## tungsten carbide (P-6m2), freestanding NW (wire axis ∥ [0001], D = 1.33 nm), 38 atoms per unit cell, composition W$_{19}$C$_{19}$
r²SCAN results
proportion of bulk bonds up to 2.64 Å long missing from the unrelaxed as-cut structure: 14 %
undercoordinated atom fraction (as cut, before relaxation): 39 %

## nickel monoaluminide (Pm-3m), freestanding NW (wire axis ∥ [111], D = 0.65 nm), 14 atoms per unit cell, composition Al$_7$Ni$_7$
r²SCAN results
proportion of bulk bonds up to 2.97 Å long missing from the unrelaxed as-cut structure: 37 %
undercoordinated atom fraction (as cut, before relaxation): 86 %

## Ag (Fm-3m), free-standing 0.47 nm diameter [111] nanowire, 7 atoms per repeat
r²SCAN results
proportion of bulk bonds up to 3.48 Å long missing from the unrelaxed as-cut structure: 57 %
undercoordinated atom fraction (as cut, before relaxation): 100 %

## molybdenum (Im-3m), freestanding NW (wire axis ∥ [100], D = 1.69 nm), 45-atom repeat unit
r²SCAN results
proportion of bulk bonds up to 3.28 Å long missing from the unrelaxed as-cut structure: 16 %
undercoordinated atom fraction (as cut, before relaxation): 53 %

## tantalum (Im-3m), freestanding NW (wire axis ∥ [111], D = 0.98 nm), 12-atom repeat unit
r²SCAN results
proportion of bulk bonds up to 3.44 Å long missing from the unrelaxed as-cut structure: 29 %
undercoordinated atom fraction (as cut, before relaxation): 75 %

## NiSi (Pnma), free-standing 0.74 nm diameter [001] nanowire, 20 atoms per repeat, as Ni10Si10
r²SCAN results
proportion of bulk bonds up to 2.72 Å long missing from the unrelaxed as-cut structure: 31 %
undercoordinated atom fraction (as cut, before relaxation): 80 %

## rhodium silicide (Pnma), freestanding NW (wire axis ∥ [010], D = 0.47 nm), 4 atoms per unit cell, composition Rh$_2$Si$_2$
r²SCAN results
proportion of bulk bonds up to 2.89 Å long missing from the unrelaxed as-cut structure: 50 %
undercoordinated atom fraction (as cut, before relaxation): 100 %

## Ni2Si (Pnma), free-standing 0.57 nm diameter [010] nanowire, 9 atoms per repeat, as Ni6Si3
r²SCAN results
proportion of bulk bonds up to 2.78 Å long missing from the unrelaxed as-cut structure: 41 %
undercoordinated atom fraction (as cut, before relaxation): 100 %

## cobalt aluminide (Pm-3m), freestanding NW (wire axis ∥ [111], D = 0.84 nm), 24 atoms per unit cell, composition Al$_{12}$Co$_{12}$
GGA-PBEsol results
proportion of bulk bonds up to 2.93 Å long missing from the unrelaxed as-cut structure: 29 %
undercoordinated atom fraction (as cut, before relaxation): 75 %

## gold (Fm-3m), freestanding NW (wire axis ∥ [111], D = 0.77 nm), 19-atom repeat unit
r²SCAN results
proportion of bulk bonds up to 3.5 Å long missing from the unrelaxed as-cut structure: 37 %
undercoordinated atom fraction (as cut, before relaxation): 95 %

## tantalum nitride (P-6m2), freestanding NW (wire axis ∥ [2-1-10], D = 0.43 nm), 4 atoms per unit cell, composition Ta$_2$N$_2$
r²SCAN results
proportion of bulk bonds up to 2.67 Å long missing from the unrelaxed as-cut structure: 50 %
undercoordinated atom fraction (as cut, before relaxation): 100 %

## MoP (P-6m2), free-standing 1.56 nm diameter [0001] nanowire, 42 atoms per repeat, as Mo21P21
r²SCAN results
proportion of bulk bonds up to 2.94 Å long missing from the unrelaxed as-cut structure: 13 %
undercoordinated atom fraction (as cut, before relaxation): 38 %

## ruthenium (P6$_3$/mmc), freestanding NW (wire axis ∥ [10-10], D = 0.61 nm), 10-atom repeat unit
r²SCAN results
proportion of bulk bonds up to 3.17 Å long missing from the unrelaxed as-cut structure: 42 %
undercoordinated atom fraction (as cut, before relaxation): 100 %

## Pt-Al compound PtAl (P2$_1$3), freestanding NW (wire axis ∥ [100], D = 0.95 nm), 24 atoms per unit cell, composition Al$_{12}$Pt$_{12}$
r²SCAN results
proportion of bulk bonds up to 3.12 Å long missing from the unrelaxed as-cut structure: 28 %
undercoordinated atom fraction (as cut, before relaxation): 75 %

## osmium (P6$_3$/mmc), freestanding NW (wire axis ∥ [0001], D = 0.73 nm), 13-atom repeat unit
r²SCAN results
proportion of bulk bonds up to 3.21 Å long missing from the unrelaxed as-cut structure: 35 %
undercoordinated atom fraction (as cut, before relaxation): 92 %